Simulation summary

Crystal, Space group, Case, Functional, Remark, Result, measured
GaIr₃, No. 194, -, r²SCAN, -, E_form -0.1 eV/atom, -
BeAlB3O7, C2221, -, HSE06, -, volume 7 Å³/atom, -
Ti₆TlO₄N₄(001) surface, No. 11, slab: large, RPBE, -, "CO adsorption energy using the revised PBE functional of Hammer, Hansen and Nørskov -0.03 eV", -
Cr₅MgS₈, No. 119, -, r²SCAN, -, maximum on-site magnetic moment 3.26 Bohr magnetons; μ_0M_s 0.72 T; energy of the lowest non-ferromagnetic order relative to the ferromagnetic state 8 meV per magnetic atom, -
Ta₄Ir₄Sr₄Ba₃KO₂₄, No. 215, "species: Ir, start: crystal", r²SCAN, the crystal is unstable, mean energy to give off all its Ir as a solid 2.18 eV per Ir atom, -
Nb₅Ba₅O₁₄, No. 10, -, r²SCAN, -, E_form -3.0 eV/atom, -
PtIn14Ge6S28, P-1, (001) surface, r²SCAN, -, surface energy γ 0.2 J/m², -
ReWON₃H₂, No. 6, -, "the RPA on parting layers (on PBEsol's orbitals, with r²SCAN+rVV10's spacing and relaxation)", -, RPA exfoliation energy 93.3 meV/Å², -
TaS, No. 129, -, r²SCAN+rVV10, -, density ρ 11.44 g/cc; atomisation energy per atom 6.46 eV/atom; DOS at the Fermi level 0.586 per eV per atom, TaS (phase not stated): density = 9.2 g/cm³
NaLi2SF, I4/mcm, -, r²SCAN+rVV10, -, total magnetic moment per atom 0.0 Bohr magnetons per atom, -
Pt₅TiSi, No. 123, -, r²SCAN, -, volume 15 Å³/atom, -
Ni₂Mg₃, No. 65, -, r²SCAN, -, E_form 0.0 eV/atom, -
Ga₂Zn₂S₅(110) surface, No. 1, -, r²SCAN, -, surface energy γ 0.6 J/m², -
Ir₂OsTi₂Ge₂(112) surface, No. 122, -, r²SCAN, may be polar, surface energy γ 2.1 J/m², -
Al₄MgGeN₆, No. 4, V_N defect, the study of a defect in HSE06 (with r²SCAN's lattice and size correction), -, defect acceptor ionization energy E_A − E_V calculated with HSE06 3.97 eV; energy distance from the anion vacancy's deepest charge transition level to the closer band edge with the HSE06 hybrid functional 1.47 eV; donor ionisation energy E_C − E_D calculated with HSE06 1.47 eV, -
Cd₈Cu₁₆PbSi₇Te₃₂, No. 111, -, HSEsol, -, total magnetic moment per atom 0.0 Bohr magnetons per atom, -
WBaSe₄, No. 62, -, HSE06, -, calculated band gap 1.6 eV, -
PbSiO₄, No. 141, -, HSE06, -, calculated minimum direct energy gap 1.93 eV, -
AlGd₃O, No. 221, -, r²SCAN, -, surface energy for the energetically favored orientation and termination 1.03 J/m²; work function of the most stable termination of the lowest-energy surface 2.81 eV, -
KSbS₂, No. 15, -, HSE06, -, volume 30 Å³/atom, -
SnZn₂Ru₄Ge, No. 123, -, r²SCAN+rVV10, -, E_form -0.1 eV/atom, -
La3Cu3Sb4, I-43d, -, r²SCAN+rVV10, -, volume 24 Å³/atom, -
Pt₇Dy₃Ge₄, No. 12, -, r²SCAN, -, E_form -1.0 eV/atom, -
IrY₃Te₂(01-12) surface, No. 164, -, "learned potential, on a structure that it relaxed and DFT didn't", -, "oxygen adsorption energy predicted by a machine-learning interatomic potential on a structure optimised by the potential rather than by DFT -1.37 eV; MLIP adsorption energy of OH at the MLIP-relaxed geometry, without DFT relaxation -1.66 eV; adsorption energy difference (O minus OH) from a machine-learning interatomic potential at its own optimized geometry without DFT reoptimization 0.29 eV", -
Sn₂CoGe, No. 64, -, r²SCAN, -, density ρ 8.07 g/cc; decomposition energy (negative if stable) 153 meV atom⁻¹; atomisation energy per atom 3.68 eV/atom; DOS at the Fermi level 0.37 per eV per atom, -
Al₂OsFeTa₂(001) surface, No. 63, -, r²SCAN, -, surface energy γ 2.6 J/m², -
BeF₂, No. 63, -, r²SCAN+rVV10, -, E_form -3.5 eV/atom, BeF2 (phase not stated): formation enthalpy = -3.548 eV/atom (298 K)
K2MgNiSi2O7, P312, -, r²SCAN+U, -, E_form -2.6 eV/atom, -
Ag₅Sr₃S₆(2-1-11) surface, No. 157, slab: large, r²SCAN, -, E_ads of HCOO (r2SCAN) -0.87 eV, -
Bi₂SbTe₃, No. 164, -, HSE06 with spin-orbit coupling, -, calculated band gap 0.0 eV, -
Ti₈Cd₄N₇, No. 164, -, PBEsol, -, volume 12 Å³/atom, -
Zr2TeO7, P21/c, -, r²SCAN, -, bulk modulus B 126 GPa, -